Calculated properties

dried a-SiO2 slab with a free OH coverage of 1.4 nm⁻² and strained Si exposed at the surface, C atom (in C4H10Al; bonded to 2 H, C and Al; one of 2 alike) of reacted AlEt3 (split into C4H10Al (on O) and C2H5 (on Si)), surface concentration Γ = 0.69 nm⁻²; r2SCAN+rVV10 (remark: one small patch, and a learned potential made the glass; the surface is metastable, as it has a lower form; other products may be lower); C-H bond distance: 1.10 Å; carbon–carbon bond length: 1.54 Å; C-Al bond distance: 1.95 Å; z − z(top heavy atom of the adsorbate-free surface): 0.5 Å